Calculated properties

Compound	Symmetry	System	Theory	Valence band maximum below the vacuum level [eV]
monoclinic CaBiO3	P21/c	(010) surface, thickness t = 12.0 Å	DFT (LDA)	5.78
monoclinic InHBr	C2/m	(001) surface, thickness t = 4.5 Å	HSE03	5.85
rhombohedral KInSbH	R3m	(11-20) surface, thickness t = 9.1 Å	r2SCAN+D3(BJ)	4.16
CdZnS2	Pmc21	(110) surface, 10.2 Å film	DFT (LDA)	6.19
orthorhombic AgNi2GaF8	Cmmm	(010) surface, thickness t = 10.1 Å	DFT (PBEsol)	6.14
MgGaNO	Pca21	(100) surface, 14.0 Å film	r2SCAN+SOC	5.17
YAgSe2	P-421m	(001) surface, 12.8 Å film	DFT (LDA)	5.51
monoclinic Sb3AsS6	P21/m	2D form, 1-layer-thick film	HSE06+D3(BJ)	5.92
Be2CdSe3	Fdd2	(010) surface, 5.8 Å film	HLE17	6.97
orthorhombic BaSn2Te3	Pmc21	(110) surface, thickness t = 12.3 Å	DFT (PBEsol)	4.67
orthorhombic K3H2F	Immm	(100) surface, thickness t = 5.8 Å	HISS	4.36
orthorhombic AgBiSF2	Cmcm	(110) surface, thickness t = 11.0 Å	hybrid DFT (HSE06)	6.73
Hg3S2Se	Cmc21	(010) surface, 10.9 Å film	HISS+SOC	6.26
Sb6SeTe8	C2/m	sheet, 2 layers	r2SCAN+rVV10	4.89
RbAuC2	P4/mmm	(110) surface, 12.6 Å film	HSE12+SOC	5.41
tsumgallite (HGaO2)	-	(010) surface, thickness t = 5.9 Å	hybrid DFT (HSE06)	8.46